{"formula": "the gas-phase abstraction Ga(CH3)3 + Cl → Ga(CH2)(CH3)2 + HCl", "xc": "CCSD(T)//ωB97X-D3(BJ)", "298 K reaction enthalpy [kJ mol⁻¹]": -14.0}
{"formula": "the gas-phase reaction In(NiPr2)3 → InH(NiPr2)2 + iPrN=CMe2", "xc": "ωB97M-V//PBE0-D3(BJ)", "remark": "not checked against measurements", "ΔH_298K for the reaction [kJ mol⁻¹]": 67.5, "ΔrG (298 K, 1 bar) [kJ mol⁻¹]": 2, "ΔrG (500 K, 1 bar) [kJ mol⁻¹]": -44, "ΔrG (700 K, 1 bar) [kJ mol⁻¹]": -90}
{"formula": "exchange reaction ZnCl2(g) + AlH(CH3)2(g) → ZnHCl(g) + Al(CH3)2Cl(g)", "xc": "ωB97M-V//ωB97X-D3(BJ)", "remark": "not checked against measurements", "298 K reaction enthalpy [kJ mol⁻¹]": -64.1, "ΔrG(100 °C, 1 bar) [kJ mol⁻¹]": -65.3, "ΔrG(200 °C, 1 bar) [kJ mol⁻¹]": -65.9, "ΔrG(300 °C, 1 bar) [kJ mol⁻¹]": -66.5, "ΔrG(400 °C, 1 bar) [kJ mol⁻¹]": -67.2}
{"formula": "gas-phase reaction Al(CH3CH(CH2)CH3)2(EtCp) → AlH(CH3CH(CH2)CH3)(EtCp) + CH3C(CH2)CH3", "xc": "r2SCAN+rVV10//PBE0-D3(BJ)", "remark": "the same calculation in ωB97M-V missed its lab check", "ΔH_298K of reaction [kJ mol⁻¹]": 102.5}
{"formula": "the gas-phase reaction AlH2(EtCp) → AlH2(CH3) + cyclo[C(CH2)CHCHCHCH]", "xc": "r2SCAN-D4//PBE0-D3(BJ)", "remark": "not checked against measurements", "ΔH_298K of reaction [kJ mol⁻¹]": 164.5}
{"formula": "the gas-phase insertion MoOF4 + SiF2 → MoO(SiF3)F3", "xc": "PW6B95-D3(BJ)//ωB97X-D3(BJ)", "remark": "the same calculation in ωB97M-V missed its lab check on transition metals' reaction enthalpies", "298 K reaction enthalpy [kJ mol⁻¹]": -173.0}
{"formula": "gas-phase reaction Co(CO)3(NO) → Co(CO)3 + NO", "xc": "r2SCAN-D4//PBE0-D3(BJ)", "remark": "not checked against measurements; the program warned about an electronic state", "ΔH_298K of reaction [kJ mol⁻¹]": 264.6}
{"formula": "the gas-phase reaction Mo(MeCp)(CO)2(NO) + NH3 → Mo(NH2)(CO)2(NO) + MeCpH", "xc": "ωB97M(2)//PBE0-D3(BJ)", "remark": "not checked against measurements", "ΔH_298K for the reaction [kJ mol⁻¹]": 233.4}